[r2SCAN+rVV10] EuCdBi₂ [I4/mmm, No. 139]: 5d orbital population per Eu atom (occupied states) = 1.8, 4f orbital population per Eu atom (occupied states) = 6.9, barycentre of the filled part of the Eu 4f band referenced to the Fermi energy = -0.35 eV, 4d orbital population per Cd atom (occupied states) = 10, barycentre of the filled part of the Cd 4d band referenced to the Fermi energy = -9.52 eV, 6s orbital population per Bi atom (occupied states) = 1.7